low-density non-crystalline InGaZnO$_{4}$ (mass density 5.53 g/cm³), In atom (neighbours O at 2.06, 2.08, 2.08 and 2.09 Å; nearest metal In at 3.16 Å; 2.26 Å from the defect) at an O vacancy (charge +2; the missing O was bonded to 1 In, 1 Ga and 1 Zn; nearest metals Ga at 2.0 Å, Zn at 2.1 Å, In at 2.3 Å, Ga at 2.6 Å and Ga at 3.3 Å) | r2SCAN (remark: not checked against measurements; a learned potential made the glass; includes a lasting rearrangement of the glass; without the cell's charged background, about 0.2 eV higher per unit of positive charge; with the core hole its sign may differ) | In 1s binding energy shift without final-state effects, relative to the In average in the defect-free film: 0.77 eV | initial-state indium 1s core-electron binding energy minus that of the same atom without the defect: 0.53 eV